First-principles data

- CuAl2 (I4/mcm), randomly placed Ru atoms on Cu sites, 6.2 per 100 lattice sites, or 19% of the Cu sites, atoms at rest, averaged over directions: r2SCAN + Kubo-Greenwood on PBEsol geometries residual resistivity 35.4 μΩ cm, residual resistivity per defect concentration 5.7 μΩ cm per % of sites
- HfS₂(P-3m1):Nb_Hf 2.08%, 3.1×10²⁰ cm⁻³, bulk layered crystal, periodic array of neutral dopants, at the undoped r2SCAN+rVV10 lattice, site symmetry 2/m, no spin-orbit coupling: LAK on r2SCAN+rVV10 geometries (remark: not checked against measurements; another form is close in energy, and other methods may prefer it; other states lie between the host-like edges) calculated change in the band gap on doping (between the host-like band edges) -0.014 eV